r²SCAN+DMFT at 600 K, paramagnetic predicts that KSbO3-type Bi3O11Ru3 has a mass enhancement by DMFT of 1.50, a largest instantaneous local moment along one axis by DMFT of 1.63 μB, a paramagnet's largest lasting local moment along one axis by DMFT of 0.43 μB and a paramagnet's gap by DMFT of 0.0 eV.